Calculated properties

Q: What does r2SCAN+rVV10 give for a surface Al atom (bonded to 3 N, and to Ru of the adsorbate; 0.2 Å below the adsorbate-free surface's top heavy atom; one of 2 alike) beside adsorbed RuCp2 (with a ligand detached from its metal) on bare AlN(10-10) (coverage 1.08 per nm²) (remark: partly dissociated, with a bond stretched by over 18%)?
A: The shortest bond length Al-N is 1.81 Å, the longest bond length Al-N is 1.84 Å and the bond length Al-Ru (to the adsorbate) is 2.66 Å.